[DFT-PBEsol] In₃AsS₃ [Cm, no. 8], ε = +4.5% along [001], all other strain components zero: E(ε) − E(0) = 9.091 meV atom⁻¹, axial stress under uniaxial loading (tensile positive) = 2.272 GPa
[DFT (r2SCAN)] Nb₃CrC₄ [Pm-3m, no. 221], biaxially strained by +1% in the (001) plane: lowest Γ-point phonon frequency excluding acoustic modes (imaginary reported as negative) = 185.4 cm^-1
[DFT (r2SCAN)] TiHfCAs [P6₃mc, no. 186], lattice parameters set to TiNbCAs values: basal-plane ρ_e-ph at 300 K = 32.79 μΩ-cm, 300 K lattice-scattering resistivity along c = 51.47 μΩ-cm, electron-phonon interaction constant lambda = 0.691, electron mean free path (EMFP) at 300 K = 3.318 nm
[DFT-PBEsol] ZnIn₃PTe₄ [P1, no. 1]: E_f = -0.30 eV per atom
[DFT (r2SCAN)] CsRbLi₂S₂ [P4mm, no. 99] (remark: doubtful): m_e* = 0.52 m₀
[DFT-PBEsol] YZrTi₂P₂ [I4mm, no. 107], lattice parameters set to ScZrTi₂P₂ values: nearest-neighbor distance averaged over all atoms = 2.608 angstrom, Y-site bond length averaged over the 5 nearest neighbours = 2.717 angstrom
[AM05] calcium dioxide (CaO₂) [Cmcm, no. 63], biaxially strained by +3% in the (001) plane, cell otherwise fixed: E(ε) − E(0) = 10.69 meV atom⁻¹, mean in-plane normal stress in the tension-positive convention = 3.848 GPa
[rigid-ion Morse (force field)] MgSc₂GeO₆ [P-3m1, no. 164], biaxially strained by -1.6% in the (0001) plane: lowest Γ-point phonon frequency excluding acoustic modes (imaginary reported as negative) = -65.53 cm^-1
[RPA@r²SCAN] AlB2-type titanium diboride: E_f = -1.05 eV per atom; vs observed: formation enthalpy -323.8 kJ/mol (298 K)
[hybrid DFT (HSE06)] MgScIrRh [F-43m, no. 216] (remark: without LO-TO splitting): highest phonon wavenumber at q = 0 (without LO–TO splitting) = 315 cm^-1
[rMGGAC] Hf4Au4InGa3 [P-43m]: computed E_gap = 0.40 eV
[r²SCAN+D3(BJ)-ATM] CsInBiH [P3m1, no. 156] (remark: doubtful: the gap is so narrow that the bands may be inverted): hole effective mass (harmonic mean over directions) = 0.068 m₀
[PET-MAD-S 1.6 (machine-learned potential)] Ca₃SbBr₃ [Pm-3m, no. 221]: K_0 = 31 GPa
[DFT (r2SCAN)] RuZn2Al6 [P-62m]: E_f = -0.20 eV per atom
[PET-OMat-S (machine-learned potential)] GeHf2SiSb2 [P-4m2]: lowest Γ-point phonon frequency excluding acoustic modes (imaginary reported as negative) = 75.35 cm^-1
[vdW-DF-cx] BaSr₂Ca₂O₅ [C2/m, no. 12]: m_e* = 0.52 m₀
[SevenNet-l3i5 (machine-learned potential)] Hf₄ZnSnC₂ [P-6m2, no. 187]: c44 = 63.34 GPa, Poisson's ratio (Voigt–Reuss–Hill average) = 0.311, polycrystalline longitudinal sound velocity = 4.304 km/s, polycrystalline transverse sound velocity = 2.253 km/s, θ_D^el = 291.8 K
[DFT (LDA)] barium fluorozirconate (BaZrF₆) [Fm-3m, no. 225]: E_f = -4.07 eV per atom
[DFT (r2SCAN)] Ba₃Sn₂O₇ [Cmmm, no. 65], biaxially strained by +2% in the (001) plane (remark: without LO-TO splitting): highest phonon wavenumber at q = 0 (without LO–TO splitting) = 694 cm^-1
[PET-OMAD-S (machine-learned potential)] BaCu₂GaS₄ [I-42m, no. 121] (remark: without LO-TO splitting): highest phonon wavenumber at q = 0 (without LO–TO splitting) = 363 cm^-1
[HSE06+D3] HfRuI2Br4 [C2/m]: maximum zone-centre phonon frequency ω_max of the modelled cell = 251.6 cm^-1
[SevenNet-0 (machine-learned potential)] Sr5MgS6 [C2/m]: K_0 = 50 GPa
[DFT (LDA)] In₂Ga₂BAs₅ [I-4m2, no. 119]: c44 = 48.63 GPa, Poisson's ratio (Voigt–Reuss–Hill average) = 0.280, empirical Vickers hardness estimate = 5.735 GPa, polycrystalline longitudinal sound velocity = 4.695 km/s, polycrystalline transverse sound velocity = 2.596 km/s, θ_D^el = 306.3 K
[sX-LDA] Rb₂HgSe₂ [I4/mmm, no. 139], lattice parameters set to K₂HgSe₂ values: computed E_gap = 1.99 eV